First-principles data

| crystal | space group | case | theory | density of states within about 0.2 eV of the Fermi level [states/eV per atom] |
|---|---|---|---|---|
| NiV2Se6 | C2/m | on the lattice of NiNb2Se6 | rVV10 | 0.332 |